Task: estimate the r2SCAN+rVV10 result for the (100) facet of Cs3AgF4 in Immm (6.0 Å film).
Answer: surface energy σ 0.49 J m-2

Task: estimate the PET-OMat-S (machine-learned potential) result for Ti4C2AsP in P-6m2.
Answer: VRH shear modulus G 111.1 GPa, isotropic Young's modulus in the Voigt–Reuss–Hill (VRH) scheme 274.1 GPa, C11 277.6 GPa, C12 94.12 GPa, C13 125.2 GPa and C33 311.0 GPa

Task: estimate the r2SCAN result for the (11-20) facet of KNbO3 in R-3 (10.9 Å film).
Answer: valence band maximum below the vacuum level 6.82 eV

Task: estimate the r2SCAN result for Hg substituting for Ga in Nb4InGaB2 in P-6m2 (1 in 4).
Answer: electronic density of states near the Fermi level (within about 0.4 eV) 0.330 states/eV per atom

Task: estimate the PET-OMAD-S (machine-learned potential) result for Hf4NbC2N3 in I4mm.
Answer: softest optical mode frequency at q = 0 (negative if unstable) 82.78 cm⁻¹

Q: What does r2SCAN give for the (10-10) facet of VCu2 in P6/mmm (10.7 Å film)?
A: The surface energy σ is 2.62 J m-2.

Q: What does PBEsol give for the (001) facet of PbAl2TiO6 in C2/c (8.3 Å film)?
A: The EA is 3.70 eV.

Task: estimate the r2SCAN result for ordered Hf4.5Ti0.5In in P4/mmm.
Answer: electronic density of states near the Fermi level (within about 0.4 eV) 0.988 states/eV per atom

Task: estimate the BEEF-vdW result for the (100) surface of TiVN in P4/nmm (6.0 Å film).
Answer: surface energy σ 2.73 J m-2

Q: What does PBEsol give for a neutral Va(Se) center (site 2 of 6) in ordered CdS0.25Se0.75 in Pm (32-atom cell, from the pure elements)?
A: The formation energy E_f is 2.59 eV.

Task: estimate the HSE06+D3 result for an atomically thin sheet of SbS2 in C2/m (1 layer).
Answer: cleaving energy 0.37 J m-2

Task: estimate the PBEsol result for a neutral Va(Rh) center (4-fold site) in CaRh2Ge2 in P4/nmm (30-atom cell).
Answer: electronic density of states near the Fermi level (within about 0.4 eV) 0.478 states/eV per atom

Task: estimate the r2SCAN result for a neutral P(Se) center (site 3 of 3) in La8P3Se5 in R-3m (32-atom cell).
Answer: average outward movement of the atoms coordinating the defect site -0.087 angstrom and maximum host-atom displacement 0.091 angstrom

Q: What does mBEEF give for a P(S) center in Cu2B2SSe3 in C2 (1 in 4) (remark: doubtful: the moment doesn't fit the electron count, so bands are partly filled on this k-mesh)?
A: The net spin magnetic moment per cell is 0.888 μ_B and the largest local spin magnetic moment μ_spin is 0.147 μ_B.

Q: What does M06-SX give for K2FeNiCl6 in C2?
A: The magnetic moment is 0.60 μB per atom.

Q: What does PET-MAD-S 1.6 (machine-learned potential) give for K2MgZrSeS3 in Pm?
A: The polycrystalline shear wave velocity is 3.047 km s⁻¹ and the Debye temperature Θ_D from the average sound velocity is 349.8 K.